DFT results

- clean AlN(101̄0), surface Al atom (bonded to 3 N, and to F of the adsorbate; 0.1 Å above the adsorbate-free surface's top heavy atom; Al-N 1.88 to 1.95 Å, Al-adsorbate F 1.66 Å; one of 2 alike) beside reacted WF6 (split into F4W (on Al and N) and 2 × F (on Al)), coverage 1.08 per nm²: r2SCAN ΔSCF on r2SCAN+rVV10 geometries (remark: its lab check passed, but had no case like this; its calibration, in a metal, may not carry over; other products may be lower) Al 2p3/2 XPS peak position on a binding-energy scale zeroed at the adsorbate-free surface's vacuum level and calibrated with one measured line 78.14 eV
- clean RuAl(110), surface Al atom (bonded to 6 Ru and 3 Al, and to C and Ru of the adsorbate; level with the adsorbate-free surface's top heavy atom) beside intact adsorbed tricarbonyl(2,3-dimethylbutadiene)ruthenium, coverage 1.00 per nm²: r2SCAN ΔSCF on r2SCAN+rVV10 geometries (remark: its lab check passed, but had no case like this; its calibration, in a metal, may not carry over; at best metastable, as a reacted form is lower) Al 2p3/2 binding energy (referenced to the Fermi level, calibrated to one measured line) 72.07 eV
- pristine α-Al₂O₃(0001), Al atom (in C4H10AlO; bonded to O and C, and to 3 O of the surface) of reacted AlMe2(OiPr) (split into C4H10AlO (on Al and O) and CH3 (on Al)), coverage 0.73 per nm²: HSE06 ΔSCF on r2SCAN+rVV10 geometries (remark: its lab check passed, but had no case like this; its calibration, in a metal, may not carry over; other products may be lower) Al 2p3/2 XPS peak position on a binding-energy scale zeroed at the adsorbate-free surface's vacuum level and calibrated with one measured line 79.95 eV
- pristine p(2×2)-reconstructed Si(100) with buckled dimers, Al atom (in C4H10AlO; bonded to O and C, and to Si of the surface) of reacted AlMe2(OiPr) (split into C4H10AlO (on Si) and CH3 (on Si)), coverage 0.85 per nm²: r2SCAN ΔSCF on r2SCAN+rVV10 geometries (remark: its lab check passed, but had no case like this; its calibration, in a metal, may not carry over; other products may be lower) Al 2p3/2 XPS peak position on a binding-energy scale zeroed at the adsorbate-free surface's vacuum level and calibrated with one measured line 79.26 eV
- clean NiAl(110), surface Al atom (bonded to 6 Ni and 4 Al, and to As of the adsorbate; level with the adsorbate-free surface's top heavy atom; one of 2 alike) beside reacted AsH3 (split into AsH (on Al and Ni) and 2 × H (on Ni)), coverage 1.08 per nm²: r2SCAN ΔSCF on r2SCAN+rVV10 geometries (remark: its lab check passed, but had no case like this; its calibration, in a metal, may not carry over; other products may be lower) Al 2p3/2 binding energy (referenced to the Fermi level, calibrated to one measured line) 72.69 eV
- bare (111)-oriented aluminum surface, surface Al atom (bonded to Al, and to 2 O, Cl and Mo of the adsorbate; 2.0 Å above the adsorbate-free surface's top heavy atom) beside the adsorbed product of the step MoO2Cl* → MoO2* + Cl* (earlier: MoO2Cl2 dissociates at its bond to Cl), coverage 0.91 per nm²: PBEsol ΔSCF on r2SCAN+rVV10 geometries (remark: its lab check passed, but had no case like this; the product may have lower forms) Al 2p3/2 binding energy (referenced to the Fermi level, calibrated to one measured line) 73.67 eV, Al 2p3/2 BE shift from the substrate signal 1.03 eV
- α-cristobalite SiO₂(101) surface with 4.9 single silanol groups per nm², Al atom (in C2H6AlO; bonded to O and C, and to 2 O of the surface) of the adsorbed product of the step O-AlEt2* + H2O → O-AlEt(OH)* + C2H6 (earlier: AlEt3 monomer binds at O-H and loses Et as C2H6), coverage 0.61 per nm²: r2SCAN ΔSCF on r2SCAN+rVV10 geometries (remark: its lab check passed, but had no case like this; its calibration, in a metal, may not carry over; the product may have lower forms) Al 2p3/2 XPS peak position on a binding-energy scale zeroed at the adsorbate-free surface's vacuum level and calibrated with one measured line 79.53 eV
- β-Si₃N₄ (0001) facet functionalized with NH₂ at 6.0/nm² and NH at 6.0/nm², Al atom (in C3H9AlNO; bonded to O and N, and to 3 N of the surface) of the adsorbed product of the step N-AlMe(OiPr)* + NH3 → N-Al(NH2)(OiPr)* + CH4 (earlier: AlMe2(OiPr) monomer binds at N-H and loses Me as CH4), coverage 0.67 per nm²: HSE06 ΔSCF on r2SCAN+rVV10 geometries (remark: its lab check passed, but had no case like this; its calibration, in a metal, may not carry over; the product may have lower forms) Al 2p3/2 XPS peak position on a binding-energy scale zeroed at the adsorbate-free surface's vacuum level and calibrated with one measured line 77.41 eV
- bare (111)-oriented iridium surface, Al atom (bonded to O and 2 C, and to 2 Ir of the surface) of intact adsorbed AlMe2(OiPr), coverage 0.98 per nm²: r2SCAN ΔSCF on r2SCAN+rVV10 geometries (remark: its lab check passed, but had no case like this; partly dissociated, with a bond stretched by over 18%; its calibration, in a metal, may not carry over) Al 2p3/2 binding energy (referenced to the Fermi level, calibrated to one measured line) 72.88 eV
- a-HfO₂ with OH coverage of 6.7 nm⁻², Al atom (in C4H10Al; bonded to 2 C, and to 2 O of the surface) of the adsorbed product of the step O-H* + AlEt3 → O-AlEt2* + C2H6, coverage 0.84 per nm²: r2SCAN ΔSCF on r2SCAN+rVV10 geometries (remark: its lab check passed, but had no case like this; one small patch, and a learned potential made the glass; its calibration, in a metal, may not carry over; the product may have lower forms) Al 2p3/2 XPS peak position on a binding-energy scale zeroed at the adsorbate-free surface's vacuum level and calibrated with one measured line 77.03 eV